Simulation summary

At the r2SCAN with hybrid band edges level, amorphous BeTiO<sub>3</sub> in contact with GaN (remark: a learned potential made the glass; this method failed a lab check: barrier for electrons) shows a conduction band offset of BeTiO<sub>3</sub> with respect to GaN of 0.91 eV.